Crystal; Symmetry; System; Method; Remark; Defect formation enthalpy ΔHf [eV]
Li₂IrSi₃; P6₃/mmc; Nᵢ[0], 36-atom cell, chemical potentials of the pure elements; r²SCAN+rVV10; -; 0.26
Ru₃RhAl₄; I4/mmm; Va(Rh)[0], 40-atom cell, chemical potentials of the pure elements; hybrid DFT (HSE06); doubtful: it includes the strain energy of another functional's geometry; 3.27
MnPt₁₄Pd; P4/mmm; Pd(Pt)[0] (site 2 of 5), 32-atom cell, chemical potentials of the pure elements; DFT (PBEsol); -; -0.21
Zn₆S₃Se₂Te; Cm; Te(Se)[0] (site 1 of 2), 36-atom cell, chemical potentials of the pure elements; PET-MAD-S 1.6 (machine-learned potential); -; 0.82
Pt₃Ag; C2/m; Ag(Pt)[0] (next to 3 Ag and 9 Pt), 36-atom supercell, Ag-rich conditions; MACE-MPA-0 (machine-learned potential); -; 0.22
Sc₆PTe₃Se₂; C2/m; Te(Se)[0], 36-atom cell, chemical potentials of the pure elements; BLYP; doubtful: it includes the strain energy of another functional's geometry; 1.52
PuAl3; Pm-3m; neutral Pu vacancy, 32-atom cell, Pu-rich; DFT (LDA); -; 2.87
Ga₅AlAsSb₅; P3m1; Va(Ga)[0] (site 2 of 5), 36-atom cell, chemical potentials of the pure elements; PET-OMat-S (machine-learned potential); -; 1.86
Ti₇MoC₄; R3m; Va(C)[0] (next to 6 Ti), 24-atom cell, chemical potentials of the pure elements; r²SCAN+SOC; -; 3.04
Pt₃Cu₂Al₁₀; C2/m; Va(Al)[0] (site 2 of 5), 45-atom cell, chemical potentials of the pure elements; hybrid DFT (HSE06); doubtful: it includes the strain energy of another functional's geometry; 2.28
RbMgCl3; P63/mmc; neutral Rb vacancy (site 2 of 2), 40-atom cell, from the pure elements; DFT (PBEsol); -; 5.40
BaSrBiAt; R3m; Va(Sr)[0], 28-atom cell, chemical potentials of the pure elements; DFT (r2SCAN); -; 3.77
Zr₂IrNi₃Si₄; P-4m2; Va(Ir)[0], 40-atom cell, chemical potentials of the pure elements; SevenNet-0 (machine-learned potential); -; 1.73
BaNiCu₂; R3m; Cu(Ni)[0], 32-atom cell, chemical potentials of the pure elements; SOGGA; doubtful: it includes the strain energy of another functional's geometry; -0.05
quadruple perovskite Fe₄Cu₃CdO₁₂; -; Cu(Fe)[0], 40-atom cell, chemical potentials of the pure elements; DFT (PBEsol); -; 2.29
Mg₃Zn₄S₇; Cm; Va(S)[0] (site 7 of 7), 42-atom cell, chemical potentials of the pure elements; DFT (PBEsol); -; 3.85
La2YSb2; P4/mbm; neutral C interstitial, 30-atom cell, from the pure elements; DFT (r2SCAN); -; -0.71
PdS; P-3m1; neutral O interstitial, under +2% of biaxial strain in the (0001) plane, 36-atom cell, Pd-rich; TPSS; doubtful: it includes the strain energy of another functional's geometry; 0.45
Sc₇AlN₈; P2/m; Va(N)[0] (site 1 of 4), 32-atom cell, chemical potentials of the pure elements; DFT (r2SCAN); -; 4.18
CdZn₂S₂Se; P6₃mc; Va(S)[0] (next to 4 Zn), 48-atom cell, chemical potentials of the pure elements; PBEsol+D3(BJ); doubtful: it includes the strain energy of another functional's geometry; 4.06
Ca₂CuGa₃Al₄; P-4m2; Ga(Al)[0] (site 1 of 3), 30-atom cell, chemical potentials of the pure elements; hybrid DFT (HSE06); doubtful: it includes the strain energy of another functional's geometry; 0.03
Sc₃Au₂CuZn₃; P31m; Sc(Au)[0], 27-atom cell, chemical potentials of the pure elements; BLYP; doubtful: it includes the strain energy of another functional's geometry; 2.75
CuAlTiS₄; Imma; Va(S)[0] (next to 1 Al, 1 Cu and 2 Ti), 28-atom cell, chemical potentials of the pure elements; PET-OMAD-S (machine-learned potential); -; 2.59
Ti5Al2N3; R-3m; neutral Ti vacancy (site 1 of 3), 40-atom cell, from the pure elements; DFT (PBEsol); -; 4.02
Nb₃Mo₂; I4/mmm; Va(Nb)[0] (14-fold site), 25-atom supercell, Mo-rich conditions; PET-OMAD-S (machine-learned potential); -; 3.59
BeCu₂GeTe₄; I-4; Geᵢ[0], 40-atom cell, chemical potentials of the pure elements; r²SCAN+SOC; doubtful: it includes the strain energy of another functional's geometry; 2.15
Y₆AsSe₅; C2/m; Oᵢ[0], 36-atom cell, chemical potentials of the pure elements; hybrid DFT (HSE06); doubtful: it includes the strain energy of another functional's geometry; -4.26
Hf₂BTe; R-3m; Va(Te)[0], 28-atom cell, chemical potentials of the pure elements; SevenNet-0 (machine-learned potential); -; 2.12
Ti₃Ni₄Ge₂Si₂; C2/m; Hᵢ[0], 33-atom cell, chemical potentials of the pure elements; optB88-vdW; doubtful: it includes the strain energy of another functional's geometry; 0.79
Sc₆IrSb₂; P31m; Va(Sc)[0] (12-fold site), 27-atom cell, chemical potentials of the pure elements; DFT (PBEsol); -; 2.06
ScPtPd₂; P4/mmm; Va(Pt)[0], 32-atom cell, chemical potentials of the pure elements; DFT (PBEsol); -; 2.31
Ag₂CoAlF₇; Imma; Va(Ag)[0] (4-fold site), 44-atom cell, chemical potentials of the pure elements; DFT (r2SCAN); -; 0.18